DFT results

Crystal	Symmetry	Case	Method	Result
InGaS2	P-6m2	+0.75% biaxial strain in the (0001) plane	LDA	E(ε) − E(0) 0.872 meV/atom; mean in-plane stress (negative in compression) 0.842 GPa
orthorhombic HfTiCSi	Pmn2_1	+2.4% (001) biaxial strain, out-of-plane dimension fixed	PET-OMAD-S (machine-learned potential)	E(ε) − E(0) 19.29 meV/atom; mean in-plane stress (negative in compression) 9.099 GPa
trigonal ordered Ge0.75Si0.25	P-3m1	uniaxial strain ∥ [0001]: +1.6%	PBE	E(ε) − E(0) 2.664 meV/atom; uniaxial stress (+ tensile, − compressive) 2.334 GPa
trigonal YLuO3	P3m1	(11-20) biaxial strain, ε = +1%	PBE	E(ε) − E(0) 1.436 meV/atom; mean in-plane stress (negative in compression) 1.929 GPa
trigonal Al2GaP2As	P3m1	uniaxial strain ∥ [11-20]: +2%	MACE-MPA-0+D3(BJ) (machine-learned potential)	E(ε) − E(0) 2.903 meV/atom; uniaxial stress (+ tensile, − compressive) 2.198 GPa
Cu4NH	P-43m	+2.4% biaxial strain in the (001) plane	PBEsol	E(ε) − E(0) 1.746 meV/atom; mean in-plane stress (negative in compression) 1.218 GPa
ilmenite NaSbO3	R-3	-0.5% biaxial strain in the (0001) plane	PET-OMat-S (machine-learned potential)	E(ε) − E(0) 0.564 meV/atom; mean in-plane stress (negative in compression) -1.340 GPa
Sn3GeS8	-	sheet, +2% uniaxial strain along a shortest lattice vector	PBE	E(ε) − E(0) 3.050 meV/atom; uniaxial stress (tension positive) 1.225 N/m
indium monotelluride (InTe)	-	two-dimensional crystal, uniaxially strained in-plane by +0.5%, normal to a shortest lattice vector	AM05	E(ε) − E(0) 0.146 meV/atom; uniaxial stress (tension positive) 0.217 N/m
monoclinic BeGa2O4	P2_1/m	+3.6% (001) biaxial strain, out-of-plane dimension fixed	PET-OMat-S+D3(BJ) (machine-learned potential)	E(ε) − E(0) 27.75 meV/atom; mean in-plane stress (negative in compression) 10.04 GPa
stannite Cu2HgSnSe4	I-42m	strained +3% in shear between [100] and [001]	PBE	E(ε) − E(0) 2.040 meV/atom; tangential stress 0.844 GPa
WTiV2O8	P2/m	-1.5% uniaxial strain along [001]	MACE-MPA-0 (machine-learned potential)	E(ε) − E(0) 0.958 meV/atom; uniaxial stress (+ tensile, − compressive) -1.798 GPa
rhombohedral Al4C3	R-3m	+3% biaxial strain in the (0001) plane, other dimensions held	r2SCAN	E(ε) − E(0) 27.50 meV/atom; mean in-plane stress (negative in compression) 12.12 GPa
Sr2TiVO6	P4/mmm	+1.6% biaxial strain in the (100) plane, other dimensions held	MACE-MPA-0 (machine-learned potential)	E(ε) − E(0) 7.738 meV/atom; mean in-plane stress (negative in compression) 6.145 GPa
monoclinic GeSi2N4	P2_1/m	(001) biaxial strain, ε = +1%	PBE	E(ε) − E(0) 2.752 meV/atom; mean in-plane stress (negative in compression) 3.925 GPa
MoCr2Si6	C222	-0.5% biaxial strain in the (001) plane	PBE	E(ε) − E(0) 0.837 meV/atom; mean in-plane stress (negative in compression) -2.096 GPa
InGa2Al3N6	Cm	+1% uniaxial strain along [001], other dimensions held	PET-OMAD-S (machine-learned potential)	E(ε) − E(0) 1.188 meV/atom; uniaxial stress (+ tensile, − compressive) 3.311 GPa
hexagonal ZrNbN2	P-6m2	(0001) biaxial strain, ε = +1.5%	SevenNet-l3i5 (machine-learned potential)	E(ε) − E(0) 8.251 meV/atom; mean in-plane stress (negative in compression) 7.449 GPa
orthorhombic Al3PAs2	Cmc2_1	uniaxial strain ∥ [010]: +3%	PET-OMat-S (machine-learned potential)	E(ε) − E(0) 6.838 meV/atom; uniaxial stress (+ tensile, − compressive) 3.249 GPa
Fe2S3	R-3c	-1.5% uniaxial strain along [0001]	PET-MAD-S 1.6 (machine-learned potential)	E(ε) − E(0) 0.991 meV/atom; uniaxial stress (+ tensile, − compressive) -1.543 GPa
cubic Co3NiSi8	Pm-3m	(110) biaxial strain, ε = -1.5%	GFN1-xTB (tight binding)	E(ε) − E(0) 3.984 meV/atom; mean in-plane stress (negative in compression) -3.312 GPa
rhombohedral KLiNb2O6	R3m	(0001) biaxial strain, ε = -0.8%	SCAN	E(ε) − E(0) 1.135 meV/atom; mean in-plane stress (negative in compression) -1.039 GPa
TaNbVN3	P3m1	+1.2% biaxial strain in the (0001) plane	PBE	E(ε) − E(0) 6.414 meV/atom; mean in-plane stress (negative in compression) 8.356 GPa
monoclinic Ge3N2P2	Pm	(001) biaxial strain, ε = -1%	SevenNet-0 (machine-learned potential)	E(ε) − E(0) 0.876 meV/atom; mean in-plane stress (negative in compression) -0.854 GPa